DFT results

[PBEsol] Ga5Cu6Hf3 (C2/m), V_Cu⁰ (6-fold site), supercell size: 28 atoms: density of states N(E) averaged over approximately EF ± 0.4 eV = 0.373 states/eV per atom
[rVV10] NiRuSc2 (P4/mmm), Cu_Ni, 1 out of 8: density of states N(E) averaged over approximately EF ± 0.4 eV = 0.479 states/eV per atom
[HSE06] GaPdRuZr (I-4m2), V_Zr⁰, supercell size: 32 atoms: density of states N(E) averaged over approximately EF ± 0.4 eV = 0.328 states/eV per atom
[LDA] Co2Cr2V3Nb (I4mm): density of states N(E) averaged over approximately EF ± 0.4 eV = 1.204 states/eV per atom, maximum site-projected spin moment = 0.000 Bohr magnetons
[r2SCAN] ZnPtSr (P63/mmc), Mg_Zn, 1 out of 8 (remark: doubtful): density of states N(E) averaged over approximately EF ± 0.4 eV = 0.339 states/eV per atom
[HISS] Mo2W4Ta3 (P-3m1): density of states N(E) averaged over approximately EF ± 0.4 eV = 0.427 states/eV per atom
[BEEF-vdW] IrHfSr2O6 (C2/m), Sr_i⁰, supercell size: 30 atoms: density of states N(E) averaged over approximately EF ± 0.4 eV = 0.324 states/eV per atom, spin polarization near the Fermi level = -16.06 %, total magnetization of the cell = 0.869 Bohr magnetons, maximum site-projected spin moment = 0.272 Bohr magnetons
[PBEsol] ordered Sn0.25Ge0.625Si0.125 (Pm), As_Sn (next to 2 Ge and 2 Si), with 25% arsenic: density of states N(E) averaged over approximately EF ± 0.4 eV = 0.222 states/eV per atom
[r2SCAN+rVV10] Fe3Te8 (R-3), Ni_Fe, 1 out of 9: density of states N(E) averaged over approximately EF ± 0.4 eV = 0.421 states/eV per atom, total magnetization of the cell = 11.99 Bohr magnetons, maximum site-projected spin moment = 1.910 Bohr magnetons
[HSEsol] IrRuLa2P2O2 (P-4m2), N_i⁰, supercell size: 32 atoms: density of states N(E) averaged over approximately EF ± 0.4 eV = 0.098 states/eV per atom
[mBEEF] β-Ti3Au (Pm-3n): density of states N(E) averaged over approximately EF ± 0.4 eV = 1.008 states/eV per atom
[OFR2] V5BGe3 (P63/mcm), Ga substituting for B, 1 in 4: density of states N(E) averaged over approximately EF ± 0.4 eV = 0.749 states/eV per atom
[PBEsol] Rh4YLa2Sb3 (P-4m2), O_i⁰, supercell size: 30 atoms: density of states N(E) averaged over approximately EF ± 0.4 eV = 0.648 states/eV per atom
[BEEF-vdW] HgCoS2 (R-3m): density of states N(E) averaged over approximately EF ± 0.4 eV = 0.492 states/eV per atom
[HSE06] ZnAuHf4C2 (P-6m2), V_Hf⁰ (site 1 of 2), supercell size: 32 atoms: density of states N(E) averaged over approximately EF ± 0.4 eV = 0.459 states/eV per atom
[SCAN] Al4Ga2N3As3 (P3m1): density of states N(E) averaged over approximately EF ± 0.4 eV = 0.068 states/eV per atom